DFT results

At the PBEsol (partly with r2SCAN force constants) + T-matrix and Boltzmann transport level, a Na_Sn center in rutile tin dioxide (defects of charge -3 at 1×10²⁰ cm⁻³, no scattering by free electrons or holes, mean over crystal directions) (remark: the same calculation in r2SCAN missed its lab check on dopants that give free carriers; the change in the bonds probably reaches beyond the atoms calculated) shows a κL (300 K, defect mass perturbation only) of 33.2 W/m·K.
At the PBEsol (partly with r2SCAN force constants) + T-matrix and Boltzmann transport level, a Rh_Al center in α-aluminum oxide (R-3c) (charge state 0, defect concentration 1×10²⁰ cm⁻³, orientational average) (remark: the same calculation in r2SCAN missed its lab check) shows a kL (T = 300 K, boundary scattering length 20 nm) of 11.0 W/m·K, a kL (T = 300 K, boundary scattering length 100 nm) of 17.2 W/m·K and a kL (T = 300 K, boundary scattering length 1000 nm) of 24.6 W/m·K.
At the HSE06 (partly with r2SCAN force constants) + T-matrix and Boltzmann transport level, a K_C center in cubic diamond (carbon) (q = +1, S = 2/2, without phonon–carrier scattering, n_def = 1×10²⁰ cm⁻³) (remark: the same calculation in r2SCAN missed its lab check on dopants that give free carriers; leaves out scattering by the defect's spin or reorientation; from a small supercell, whose images affect the defect strongly; rough, as it relaxed to another structure than r2SCAN's; that move may be an artifact of one k-point) shows a κL (300 K, defect mass perturbation only) of 925 W/m·K and a lattice thermal conductivity κL at room temperature including only the force-constant perturbation of the defect of 644 W/m·K.
At the r2SCAN + T-matrix and Boltzmann transport level, a Zn_i center in boron nitride (F-43m) (defect charge +2, concentration 1e20 cm⁻³, carrier-phonon scattering not included) (remark: this method missed its lab check on dopants that give free carriers; the defect's scattering is probably a little low) shows a lattice thermal conductivity at room temperature with defect scattering from force-constant changes only (defect mass neglected) of 380 W/m·K.
At the HSE06 (partly with r2SCAN force constants) + T-matrix and Boltzmann transport level, an As_Zn center in B4 zinc oxide (charge state +1, free-carrier scattering neglected, directionally averaged) (remark: the same calculation in r2SCAN missed its lab check on dopants that give free carriers; the defect's scattering is probably a little low) shows a 300 K lattice thermal conductivity at a defect density of 1E17 cm-3 of 54.0 W/m·K, a κ_lat(300 K) at a defect concentration of 1×10¹⁸ cm⁻³ of 53.1 W/m·K, a κph (T = 300 K, n_def = 1 × 10¹⁹ cm⁻³) of 46.2 W/m·K, a lattice thermal conductivity at room temperature for a defect concentration of 1 × 10²⁰ cm⁻³ of 25.8 W/m·K and a phonon thermal conductivity at room temperature and a defect density of 1 × 10²¹ cm⁻³ of 8.58 W/m·K.
According to HSE06 (partly with r2SCAN force constants) + T-matrix and Boltzmann transport, an Au_Ga center in indium gallium zinc oxide (R3m) (ordered structural model, uncharged defects at 1 × 10²⁶ m⁻³, orientation-averaged) (remark: the same calculation in r2SCAN missed its lab check; the real, disordered material conducts heat much less well) has a kL (T = 300 K, boundary scattering length 20 nm) of 4.82 W/m·K, a kL (T = 300 K, boundary scattering length 100 nm) of 7.59 W/m·K and a kL (T = 300 K, boundary scattering length 1000 nm) of 11.9 W/m·K.
At the r2SCAN + T-matrix and Boltzmann transport level, an Ir_C center in 3C-silicon carbide (F-43m) (defect charge +1, concentration 1e20 cm⁻³, carrier-phonon scattering not included) (remark: this method missed its lab check on dopants that give free carriers) shows a κL (300 K, defect mass perturbation only) of 166 W/m·K.
According to PBEsol (partly with r2SCAN force constants) + T-matrix and Boltzmann transport, an O_Sb center in zinc-blende aluminum antimonide (charge state -1, off-center O, free-carrier scattering neglected) (remark: the same calculation in r2SCAN missed its lab check on dopants that give free carriers; the defect's scattering is probably a little low; rough, as it's largely extrapolated to long waves) has a phonon thermal conductivity at room temperature and a defect density of 1 × 10²¹ cm⁻³ of 3.69 W/m·K.